We ran PBEsol+D3(BJ) on a neutral interstitial O atom in trigonal Te (P3121, no. 152) (27 atoms per supercell) and found that its calculated electronic gap between occupied and empty levels is 0.023 eV.
We ran rev-vdW-DF2 on As substituting for Te (site 4 of 4) in BiSbSeTe2 (Pm, no. 6) (doped with 25% arsenic) and found that its calculated electronic gap between occupied and empty levels is 0.000 eV.
When a neutral H interstitial in CaS (I4/mmm) (under -1.5% of biaxial strain in the (001) plane, 32-atom cell) is calculated with HSE06@PBE, the calculated electronic gap between occupied and empty levels is 1.423 eV, the total magnetic moment per cell is 1 Bohr magnetons and the maximum site-projected spin moment is 0.145 Bohr magnetons.
When Si6Ge5Sn (P3m1) is calculated with GGA-PBEsol, the calculated electronic gap between occupied and empty levels is 0.143 eV.
We ran GGA-PBE on Bi substituting for Sn (next to 1 Ge and 3 Si) in Sn2Ge3Si3 (P3m1, no. 156) (1 out of 8) and found that its calculated electronic gap between occupied and empty levels is 0.000 eV.
We ran B3LYP on a neutral interstitial Li atom in perovskite KMgF3 (40 atoms per supercell) and found that its calculated electronic gap between occupied and empty levels is 0.000 eV.
We ran GGA-PBE on I substituting for Te (site 3 of 3) in a sheet of Hf2Te3S3 (in-plane εxx = εyy = +1%, 1/12 substitution) and found that its calculated electronic gap between occupied and empty levels is 0.000 eV.
When Si3Ge2Sn (Imm2) is calculated with GGA-PBE, the calculated electronic gap between occupied and empty levels is 0.113 eV.
We ran vdW-DF on MgMn2O4 (I41/a, no. 88) (remark: not the ground state) and found that its calculated electronic gap between occupied and empty levels is 0.128 eV.
We ran PBE+D4 on In4GaP3As2 (Cm) and found that its calculated electronic gap between occupied and empty levels is 0.038 eV.
We ran PBE0 on N substituting for O (4-fold site) in orthorhombic BaPbO3 (doped with 8.33% nitrogen) (remark: doubtful: the moment doesn't fit the electron count, so bands are partly filled on this k-mesh) and found that its calculated electronic gap between occupied and empty levels is 0.000 eV, its total magnetic moment per cell is 1.25 Bohr magnetons and its maximum site-projected spin moment is 0.848 Bohr magnetons.
We ran HSE on Fe substituting for Al (next to 1 Al and 3 S) in Al2SeS (P-6m2, no. 187) (1 out of 16) and found that its calculated electronic gap between occupied and empty levels is 1.022 eV, its total magnetic moment per cell is 3 Bohr magnetons and its maximum site-projected spin moment is 3.222 Bohr magnetons.
When a neutral N-on-Si antisite in beta-Si3N4 (P63/m) (28-atom cell) is calculated with HSE, the calculated electronic gap between occupied and empty levels is 0.000 eV.
We ran GGA-PBE on a neutral S monovacancy (next to 1 Be) in Cd2Be2S3Te (P3m1, no. 156) (32 atoms per supercell) and found that its calculated electronic gap between occupied and empty levels is 0.000 eV.
When Pb substituting for In (site 2 of 2) in In2Ga3AlN6 (P3m1) (1 in 8) is calculated with PBE+D3(BJ), the calculated electronic gap between occupied and empty levels is 0.000 eV.
When a neutral O self-interstitial in Ba2BiTaO6 (Pm, no. 6) (30 atoms per supercell) is calculated with HSE06@PBE, the calculated electronic gap between occupied and empty levels is 1.734 eV.